compound & system & method & remark & result \\
\hline
zinc-blende BN & chlorine in an interstitial position (Cl$_\text{i}$), charge state +1, free-carrier scattering neglected, defect concentration 1 × 10²⁰ cm⁻³ & r2SCAN + T-matrix and Boltzmann transport & this method missed its lab check on dopants that give free carriers; the defect's scattering is probably a little low; may not be converged in the phonon mesh; rough, as a distortion around the defect is nearly unstable & lattice thermal conductivity at room temperature with a boundary scattering length of 20 nm 50.2 W/m·K; lattice thermal conductivity at room temperature with a boundary scattering length of 100 nm 109 W/m·K; lattice thermal conductivity at room temperature with a boundary scattering length of 1000 nm 170 W/m·K \\
(101) surface of α-cristobalite SiO$_2$ with a single-silanol density of 4.9 nm⁻² & O atom (in GeH3O3; bonded to 2 O) of the adsorbed product of the step O-GeH3* + O3 → O-GeH2(OOOH)* (earlier: Ge2H6 binds at O-H and loses GeH3 as GeH4; GeH3 = germyl), areal coverage of 0.61 per square nanometer & PBEsol ΔSCF on r2SCAN+rVV10 geometries & not checked against measurements; the product may have lower forms; less sure, as electrons probably drifted into a level that the hole pulls down & O 1s binding energy shift referenced to O bonded to 2 O in the free O$_3$ molecule -6.20 eV \\
Ru(0001) with no preadsorbed species & band of the bend of CH bonded to two C and Ru (mixed with the C-C stretch of CH bonded to two C and Ru; C-C stretch of CH bonded to two C; the 4th highest in wavenumber of 6 such; 2 modes per cell) at the reacting site before the step C5H5* + H* → CpH (earlier: CpH dissociates at a bond to H), 1.0 nm² supercell & rev-vdW-DF2 & such values missed their lab check in r2SCAN+rVV10 & intensity-weighted mean harmonic frequency 932 1/cm \\
Mg at the bcc W Σ9 (114)[1-10] symmetric tilt GB & replacing the least crowded tungsten atom, one solute atom for every 0.85 nm² & DFT (r2SCAN) & this method missed its lab check & dopant or impurity segregation energy, bulk W substitutional site as zero (negative if trapped) -1.36 eV \\
diamond (C) & aluminum–aluminum complex (Al$_\text{C}$–Al$_\text{C}$), charge +1, spin 1/2, about Cs symmetry, nucleus: C with 3 C at 1.50 to 1.53 Å and 1 Al at 1.86 Å, 2.8 Å from the atom with the most spin, mean of 2 alike & DD-PBE0 on HSE06 geometries & - & carbon-13 contact hyperfine coupling 15.4 MHz; ¹³C anisotropic hyperfine parameter b (A∥ = a + 2b) 8.67 MHz; spin density integrated over the atom's Voronoi cell 0.069 electrons \\
hydroxylated wz-ZnO(0001) (5.6 μ-OH nm⁻²) & C atom (in C4H9O; bonded to O and 3 C) of the adsorbed product of the step OH* + tBuOH → OtBu* + H2O, areal coverage of 0.92 per square nanometer & PBEsol ΔSCF on r2SCAN+rVV10 geometries & not checked against measurements; the slab has an unscreened polarization field; the product may have lower forms & core-level C 1s binding-energy shift (relative to C bonded to O and 3 C in gaseous tBuOH) -2.29 eV \\
cleavage of the In-O bond in In(OH)$_2$(H$_2$O)-OSi(OH)$_3$ (a model cluster for In silicate) by aqueous H$_3$PO$_4$ & 3 added explicit waters, c(etchant) = 1 mol/L, via initial addition of the new group to the metal & ωB97M-V/SMD//B3LYP-D4 & this method missed its lab check; includes the metal's uptake of water; the metal may hold too few waters; forms with a further bridge, which can be much lower, were left out & relative electronic energy of the product complex (separated reactants set to zero) -162.5 kJ mol⁻¹ \\
layer-ordered wurtzite AlN with all dopants in every second basal plane (Mg on 25% and Zr on 25% of all cation sites) & homogeneous ferroelectric switching via the layered hexagonal (h-BN-like) state, Al$_{24}$Mg$_{12}$Zr$_{12}$N$_{48}$ supercell, zero external stress & r2SCAN+rVV10 & not checked against measurements & polarisation switching barrier 68.0 meV per formula unit; E$_{reversed}$ − E$_{initial}$ (dopants fixed in place) 0.0 meV per formula unit; ½ΔP on switching, c-axis component 111.2 μC cm⁻² \\